First-principles data

formula	space group	system	functional	remark	result
MoSeCl3	C2/c	at 300 K	r2SCAN+U+rVV10	-	κ_lat 1.2 W m⁻¹ K⁻¹; lattice thermal conductivity κ_pure of isotopically pure material 1.2 W m⁻¹ K⁻¹; κ_L at 100 nm grain size 0.98 W m⁻¹ K⁻¹; lattice thermal diffusivity 0.79 mm²/s; ρc_v 1.55 MJ/(m³ K); heat-capacity-weighted anharmonic linewidth (% of frequency) 2.1
GaAlS3	Cmc21	-	r2SCAN+rVV10 and r2SCAN	-	longitudinal e_max 0.28 C m⁻²; absolute value of the hydrostatic piezoelectric modulus d_h 1.4 pC/N; largest squared thickness coupling factor 0.6 %; maximum thickness-shear-mode (TSM) coupling coefficient k² 1.8 %; maximum effective transverse piezoelectric coefficient e_31,f 0.32 C m⁻²; maximum harvesting FOM (e_31,f)²/(ε_0ε_r) 1.1 GPa
CrAlPtO6	P4_2nm, #102	-	r²SCAN	-	root-mean-square displacement of oxygen along the c axis at 298 K 0.058 angstrom; root-mean-square displacement of oxygen perpendicular to the c axis at 298 K 0.067 angstrom
Li2TeO3	C2/c, #15	CB electrons	r2SCAN + spin-orbit coupling	-	thermoelectric power at 600 K and a carrier density of 1e+18 cm⁻³ -688 μV/K; thermoelectric power at 600 K and a carrier density of 1e+19 cm⁻³ -489 μV/K; thermoelectric power at 600 K and a carrier density of 1e+20 cm⁻³ -291 μV/K; thermoelectric power at 600 K and a carrier density of 1e+21 cm⁻³ -95 μV/K
AgAlSnTe4	I-4	-	HSE06 + spin-orbit coupling	-	equilibrium electron-hole pair density of the undoped crystal at 600 K 1.8e+15 per cm³; equilibrium electron-hole pair density of the undoped crystal at 900 K 9.8e+16 per cm³
Hf3N	P6_322, #182	-	r²SCAN	-	superconducting T_c for a Coulomb pseudopotential of 0.10 0.00 K; superconducting T_c for a Coulomb pseudopotential of 0.16 0.00 K
PrAsO4	I4_1/a, #88	T = 300 K	r²SCAN	-	cubic-to-harmonic force ratio in percent at classical thermal displacements 14; four-phonon scattering as a percentage of all scattering of heat-carrying phonons 3; coherences' conductivity κ_C as a percentage of total lattice thermal conductivity 3
W5Si3	I4/mcm	at 300 K	r²SCAN	metallic, and in good metals electrons carry most of the heat; the lattice part leaves out scattering by electrons, so may be too high	κ_lat (a axis) 12 W m⁻¹ K⁻¹; b-axis lattice thermal conductivity 12 W m⁻¹ K⁻¹; phonon thermal conductivity parallel to c 13 W m⁻¹ K⁻¹
NdIr2B2	Fddd	-	r²SCAN	-	elastic compliance constant s11 at T = 0 K 16.2 1/TPa; elastic compliance constant s22 at T = 0 K 4.33 1/TPa; elastic compliance constant s33 at T = 0 K 12.5 1/TPa; elastic compliance constant s12 at T = 0 K -3.13 1/TPa; elastic compliance constant s13 at T = 0 K -11.1 1/TPa; elastic compliance constant s23 at T = 0 K 0.21 1/TPa
Sb2Se3	R-3c, #167	free holes	HSE06 + spin-orbit coupling	-	thermoelectric power at 600 K and a carrier density of 1e+18 cm⁻³ 75 μV/K; thermoelectric power at 600 K and a carrier density of 1e+19 cm⁻³ 216 μV/K; thermoelectric power at 600 K and a carrier density of 1e+20 cm⁻³ 78 μV/K
Sn2Sb2Te5	P-3m1, #164	-	r2SCAN + spin-orbit coupling	The undoped crystal's own electrons and holes change the coefficient by 10 μV/K or more up to 10¹⁹ per cm³ at 300 K, up to 10²⁰ at 600 K and up to 10²⁰ at 900 K, and the second set's often at heavier doping and lower temperature too. Those values hang on the overlap, and on giving electrons and holes the same relaxation time. r2SCAN can close a real gap. HSE06 gives these bands no gap	equilibrium electron-hole pair density of the undoped crystal at 300 K 1.4e+19 per cm³; equilibrium electron-hole pair density of the undoped crystal at 600 K 4.9e+19 per cm³; equilibrium electron-hole pair density of the undoped crystal at 900 K 1.1e+20 per cm³
orthorhombic MoGe2	-	-	r²SCAN	-	elastic compliance constant s11 at T = 0 K 3.82 1/TPa; elastic compliance constant s22 at T = 0 K 3.90 1/TPa; elastic compliance constant s33 at T = 0 K 3.09 1/TPa; elastic compliance constant s12 at T = 0 K -1.00 1/TPa; elastic compliance constant s13 at T = 0 K -0.66 1/TPa; elastic compliance constant s23 at T = 0 K -0.77 1/TPa
Bi4O7	P-1, #2	-	r2SCAN + spin-orbit coupling	The undoped crystal's own electrons and holes change the coefficient by 10 μV/K or more up to 10¹⁸ per cm³ at 900 K, and the second set's often at heavier doping and lower temperature too. Those values hang on the gap, and on giving electrons and holes the same relaxation time. r2SCAN usually makes a gap too narrow. HSE06 gives these bands a gap of 2.14 eV	undoped thermopower S at 900 K with relaxation time inversely proportional to the DOS -786 μV/K
chalcopyrite GaAgSe2	I-42d, #122	-	r²SCAN	-	single-axis rms displacement u_rms (Ag, 0 K) 0.056 angstrom; single-axis rms displacement u_rms (Ga, 0 K) 0.045 angstrom; single-axis rms displacement u_rms (Se, 0 K) 0.045 angstrom
Rh3Sc	Pm-3m, #221	-	r²SCAN	-	average self-force constant of Sc 118 N/m; average self-force constant of Rh 146 N/m
VF5	P2_12_12_1, #19	-	r2SCAN+rVV10	without LO-TO splitting	highest phonon wavenumber at q = 0 (without LO–TO splitting) 820 cm-1